Simulation summary

Q: What does scalar-relativistic ωB97M-V give for an isolated Cd⁰–Lu⁰ atom pair (state: lowest found, energy reference: free atoms) (remark: not checked against measurements)?
A: The interaction potential at an internuclear distance of 0.4 Å is 7660.7 eV, the interaction potential at an internuclear distance of 0.45 Å is 5294.3 eV, the interaction potential at an internuclear distance of 0.5 Å is 3723.4 eV, the interaction potential at an internuclear distance of 0.6 Å is 1993.6 eV, the interaction potential at an internuclear distance of 0.7 Å is 1137.5 eV and the interaction potential at an internuclear distance of 0.8 Å is 664.8 eV.

Task: estimate the PBEsol result for the polar Pca2₁ phase of ZrO₂ with 6.25 cat.% Al and compensating vacancies on 1.56% of O sites ((111) film, +2% biaxial strain, one Zr₃₀Al₂O₆₃ SQS) (remark: not checked against measurements).
Answer: average clamped static dielectric constant 31.2, low-frequency dielectric constant along the growth direction at constant strain 32.7, mean optical dielectric constant 5.36, εaa(0) at fixed strain, a being the long axis 22.7, static dielectric constant along b at fixed strain 32.0 and static dielectric tensor component ε33 at fixed strain, with 3 along the polar axis c 38.9

Task: estimate the HSE06 on r2SCAN geometries result for an In atom (bonded to 5 O; 3.29 Å from the defect) at interstitial H (charge +1; as a hydroxyl; nearest metals Zn at 2.6 Å, Ga at 2.7 Å, In at 2.7 Å, Zn at 2.7 Å and Zn at 2.8 Å) in InGaZnO₄ quenched into the amorphous state at 270 K ps⁻¹ (remark: such values missed their lab check, which had only other elements; a learned potential made the glass).
Answer: quadrupole coupling constant C_Q of ¹¹⁵In -184 MHz

Task: estimate the PBEsol ΔSCF on r2SCAN+rVV10 geometries result for a C atom (in C8H13Pt; bonded to 3 C and Pt) of the adsorbed product of the step Pt(MeCp)Me3 → Pt(MeCp)Me2* + Me* on Ru(0001), with a quarter layer of O in hcp hollows (2×2) (coverage 0.99 per nm²) (remark: not checked against measurements; the product may have lower forms).
Answer: core-level C 1s binding-energy shift (relative to C bonded to 3 C and Pt in gaseous Pt(MeCp)Me3, after adding the adsorbate-free surface's work function) -0.45 eV

Q: What does PBEsol on r2SCAN geometries give for an extra Cd atom in amorphous Al2O3 (charge +1, Fermi level at mid-gap, mean over cells' lowest sites) (remark: not checked against measurements; a learned potential made the glass)?
A: The solution energy referenced to bulk Cd is 1.76 eV and the formation energy with μ_Cd set to the energy of an isolated Cd atom is 0.57 eV.

Task: estimate the DD-PBE0 result for O-vacancy defect in an a-In-Zn-O film composition of In:Zn = 1:5 (atomic) (independent structural model 1 with 150 atoms) (remark: a learned potential made the glass; not checked against measurements; corrected for the glass's own relaxation).
Answer: long-range diffusion barrier relative to the most stable site, q = +2 1.16 eV

Q: What does r2SCAN+rVV10 give for monoclinic (P21/c) ZrO2 with Y on 6.25% of the cation sites and compensating vacancies on 1.56% of the O sites (clamped to the polar phase's (001) plane at -1% biaxial strain, in its own lowest orientation, one quasi-random Zr30Y2O63 cell) (remark: not checked against measurements)?
A: The calculated energy gap (counting any defect levels) is 4.1 eV.

Q: What does r2SCAN+rVV10 give for iridium cluster containing 4 atoms, supported on copper(111) (lowest-energy 2D structure, lying flat)?
A: The smallest Ir-Ir separation within the cluster is 2.40 Å, the shortest bond length to surface Cu is 2.49 Å, the overall charge state of the cluster from Bader charge analysis is -0.73 e, the Hirshfeld-partitioned net spin moment on the supported cluster is 3.6 μB and the E_adh, frozen free-cluster reference (positive = bound) is 9.64 eV.